Simulation summary

V3InAg2Ca2O12 (100) surface [Cc, No. 9] by r²SCAN → surface energy 0.66 J/m2
orthorhombic ZnSiN2 (100) surface by r²SCAN → surface energy 2.14 J/m2
olivine-type CaYGaO4 [Pnma] by r²SCAN → net moment 0.00 μB/atom
Ti2TlRbO5 [C2/m, No. 12] by r²SCAN → energy of formation -2.68 eV/atom
Al2Y4O9 (001) surface [P21/c, No. 14] by r²SCAN → surface energy 1.40 J/m2
ordered Bi2Te0.5Se2.5 [P-3m1, No. 164] by r²SCAN+rVV10 → energy of formation -0.39 eV/atom
W5Sc2B7 (131) surface [Cmcm, No. 63] by r²SCAN → surface energy 2.95 J/m2
Ru7Zr2Ba2 [P-3m1, No. 164] by r²SCAN → volume 22.5 Å³/atom
SnLaAsO [P-3m1, No. 164] by r²SCAN+rVV10 → volume 22.6 Å³/atom
In2Pt5Hf [I4/mmm, No. 139] by r²SCAN → shear modulus 71 GPa, Young's modulus 190 GPa
Mg2Ba8Li6NF23 [Imm2, No. 44] by HSE06 → calculated band gap 3.42 eV
NaCl-type LaO (111) surface by r²SCAN+rVV10 → surface energy 1.40 J/m2